At the DFT (r2SCAN) level, ZrRh2Si2 (space group I4/mmm) shows a theoretical density of 7.71 g/cm3, a cohesion energy of 6.23 eV per atom and a total density of states (TDOS) at EF of 0.35 per eV per atom.
According to r2SCAN+rVV10, mercury(II) chromate (HgCrO4) (space group P21/c) has a ΔHf of -1.35 eV per atom.
According to DFT (r2SCAN), discandium carbide (Sc2C) (space group P-3m1) has an atomic volume of 18.1 Å³ per atom.
According to hybrid DFT (HSE06), Li7Mg3Si2 (space group P-3m1) has a theoretical density of 1.44 g/cm3 and an energy above the convex hull of competing phases of 82 meV atom⁻¹.
At the hybrid DFT (HSE06) level, Mn2TaMoO6 (space group R3) shows a ΔHf of -2.24 eV per atom.
According to DFT (r2SCAN), hexagonal FeScO3 has a net magnetization of 0.00 μB per atom.
According to r2SCAN+rVV10, mercury gallium telluride (HgGa2Te4) (space group I-42m) has a net magnetization of 0.00 μB per atom.
At the r2SCAN+U level, NaLaNiRuO6 (space group Pc) (element: Na) shows a mean Na extraction potential from full to zero Na content of 4.30 V.
According to hybrid DFT (HSE06), Ba2YBiO6 (space group C2/m) has a theoretical Eg of 3.74 eV.
At the DFT (r2SCAN) level, ditellurium bromide (Te2Br) (space group Pmmn) shows a theoretical Eg of 1.06 eV. In the lab, Te2Br (phase not stated) shows an optical gap of 0.6 eV (powder, diffuse reflectance).
According to PBE linear response, Monte Carlo, Fe3Co4Si (space group Im-3m) (transition: Curie) has a Curie temperature from linear response of 1426 K.
According to DFT (r2SCAN), V2OF3 (space group Cmcm) has a theoretical Eg of 0.00 eV.
According to DFT-PBE, Al3VO6 (space group Pc) has an atomic volume of 9.2 Å³ per atom.
According to r2SCAN+rVV10, RbLiReCl6 (space group Pmmm) has a theoretical density of 3.38 g/cm3, an energy above the convex hull of competing phases of 176 meV atom⁻¹ and a cohesion energy of 3.42 eV per atom.
At the G0W0 with the Bethe-Salpeter equation (from r2SCAN) level, aluminium orthoborate (AlBO3) (space group C2/c) shows a lowest direct excitonic transition energy from G₀W₀ and the Bethe–Salpeter equation of 9.74 eV and a theoretical exciton binding energy included in the optical gap of 0.65 eV.
According to DFT (r2SCAN), CuFe3O6 (space group Pc) has a theoretical Eg of 0.55 eV.
According to DFT (r2SCAN), CaFe2Co2B4 (space group P-4) (spin-paired calculation) has a theoretical density of 5.77 g/cm3, a cohesion energy of 5.33 eV per atom and a total density of states (TDOS) at EF of 0.207 per eV per atom.
At the r2SCAN+rVV10 level, CsRbSe (space group F-43m) shows a ΔHf of -1.27 eV per atom.
At the vdW-DF-cx level, magnesium tetrahydroaluminate (MgAl2H8) (space group C2) shows an atomic volume of 10.4 Å³ per atom.
At the r2SCAN+U level, BaLaCoPdO6 (space group R-3) (remark: the magnetic order is undecided) shows a net magnetization of 0.20 μB per atom.
According to DFT (r2SCAN), Ga(OH)F2 (space group Cc) has a theoretical Eg of 4.63 eV.
According to DFT (r2SCAN), Y3Au3Sb4 (space group I-43d) has a ΔHf of -0.93 eV per atom.
At the hybrid DFT (HSE06) level, lithium pentaferrite (LiFe5O8) (space group R-3m) shows a net magnetization of 0.36 μB per atom. Measurements on Li0.5Fe2.5O4 (alloy, P4332) find a saturation moment per atom of 0.371 μB.
According to r2SCAN+U, Ba2NiCrO6 (space group Fm-3m) has a theoretical density of 6.49 g/cm3 and an energy above the convex hull of competing phases of 144 meV atom⁻¹.